First-principles data

When the N2 interstitial in amorphous InGaZnO4 (vs. gas-phase N2, Fermi level set to the CB edge, site by a void, relaxed structure for q = 0: N2 molecule, zero metal coordination on each N) is calculated with HSE06 (remark: a learned potential made the glass; not checked against measurements; without dispersion; one site in one model), the formation energy (charge 0) is 0.70 eV.
We ran ωB97M-V/SMD//B3LYP-D4 on aqueous Si–Si bond cleavage in Si(SiH3)F2-SiH3 (a cluster model of silicon) by H2O with the assistance of H3PO4 (explicit solvation by 3 further H2O, 1 mol dm⁻³ etchant, by an associative mechanism) (remark: this method missed its lab check) and found that its Gibbs energy of the reactant complex relative to the separated reactants (25 °C) is 16.3 kJ/mol, its Gibbs energy of the first transition state relative to the separated reactants (Si-O forms and H transfer, 25 °C) is 58.3 kJ/mol, its Gibbs energy of the intermediate relative to the separated reactants (adduct, 25 °C) is 38.4 kJ/mol, its Gibbs energy of the second transition state relative to the separated reactants (Si-Si breaks and 2 H transfers, 25 °C) is 85.2 kJ/mol and its Gibbs energy of the product complex relative to the separated reactants (25 °C) is -99.9 kJ/mol.
We ran r²SCAN+rVV10//rev-vdW-DF2 on NH* + * → H* + N* on Al-terminated θ-CuAl2(001), with * a surface site (remark: not checked against measurements) and found that its reaction energy (each species adsorbed separately) is 0.74 eV.
We ran rev-vdW-DF2 on the band of the Ge-Si stretch of SiH3 bonded to Ge (2 modes per cell) at the reacting site after the step Si2H6(g) → SiH3* + SiH3* (at two bonded surface atoms (bare Ge and bare Ge)) on otherwise hydrogen-covered silicon (110) face (in-plane cell area of 1.3 nm²) (remark: the product may have lower forms) and found that its harmonic wavenumber (intensity-weighted mean) is 324 cm-1.
We ran harmonic transition-state theory on optB88-vdW//rev-vdW-DF2 on the reaction Rh(MeCp)(chd)* + O* → Rh(MeCp)* + cyclo[CH(O)CHCH2CH2CHCH]* on Rh(211) (chd: 1,3-cyclohexadiene) (remark: the same calculation in rev-vdW-DF2 missed its lab check on barriers; the barrier may be too low, as DFT didn't follow the whole path; a lower minimum lies just before the saddle; DFT didn't follow the whole path) and found that its log10 of the forward rate constant in s⁻¹ (200 °C, per site at unit coverages) is -2.4, its log10 of the forward rate constant in s⁻¹ (300 °C, per site at unit coverages) is 0.2 and its log10 of the forward rate constant in s⁻¹ (400 °C, per site at unit coverages) is 2.1.
We ran ωB97X-D3(BJ) on gaseous Te(NH2)⁺ (triplet, cation of: amidotellurium) (remark: a ground state's spin is unsure) and found that its Te-N distance is 1.920 Å.
We ran r²SCAN+rVV10//rev-vdW-DF2 on solid Zn4(C4H10NO)3(OMe)(Me)4 (C4H10NO has SMILES CCN([O-])CC) (molecular crystal, space group R3, 1 formula unit per primitive cell) (remark: the same calculation in rev-vdW-DF2 missed its lab check on differences between like compounds; melting and decomposition are ignored) and found that its log10 of the vapor pressure in Pa (25 °C) is -7.5, its log10 of the vapor pressure in Pa (150 °C) is 0.0, its log10 of the vapor pressure in Pa (200 °C) is 1.8, its log10 of the vapor pressure in Pa (250 °C) is 3.3 and its sublimation temperature at a vapor pressure of 1 Torr is 482 K.
We ran PBEsol ΔSCF on r²SCAN+rVV10 geometries on a Si atom (in C2H6Si; bonded to 2 C, and to 2 Ir of the surface) of the adsorbed product of the step SiMe3* → SiMe2* + Me* (earlier: SiMe3(NMe2) dissociates at its bond to NMe2) on bare Ir(111) (coverage 0.98 per nm²) (remark: not checked against measurements; the product may have lower forms) and found that its core-level Si 2p3/2 binding-energy shift (relative to Si bonded to N and 3 C in gaseous SiMe3(NMe2), after adding the adsorbate-free surface's work function) is -0.92 eV.